We ran RPBE on palladium diffusion along the CSL heterointerface of Ru(0001) and Ti-terminated TiN(111) (lattices matched 16:13 by surface cells, in-plane rotation 13.9°, TiN lattice strained to fit by 0.3% and 0.3%) (remark: the same calculation in r2SCAN missed its lab check; an idealized interface) and found that its segregation energy, E_seg, with respect to the most stable bulk site in Ru (negative for attraction) is -0.57 eV.
When molybdenum diffusion along the (112̄4)[11̄00] symmetric tilt grain boundary in hexagonal close-packed ruthenium is calculated with RPBE (remark: the same calculation in r2SCAN missed its lab check), the segregation energy, E_seg, with respect to the most stable bulk site in Ru (negative for attraction) is -0.13 eV.
When N diffusion along the coincidence interface of Ru(0001) with Ta-terminated WC-type TaN(0001) (lattices matched 16:13 by surface cells, in-plane rotation 13.9°, TaN lattice strained to fit by 2.2% and 2.2%) is calculated with DFT (PBEsol) (remark: the same calculation in r2SCAN missed its lab check; an idealized interface), the segregation energy, E_seg, with respect to the most stable bulk site in Ru (negative for attraction) is -3.03 eV.
When B diffusion along the coincidence interface of Ru(0001) with β-Si3N4(0001) (matched at 25:3 surface cells, rotated by 30°, Si3N4 strained by 2.6% and 2.6%) is calculated with DFT (PBEsol) (remark: the same calculation in r2SCAN missed its lab check; an idealized interface), the segregation energy, E_seg, with respect to the most stable bulk site in Ru (negative for attraction) is -1.78 eV.